{"formula": "rhombohedral Ta2Co3Cu", "sg": "R-3m", "xc": "LAK", "remark": "doubtful: it includes the strain energy of another functional's geometry", "formation energy from the elements [eV/atom]": 0.19}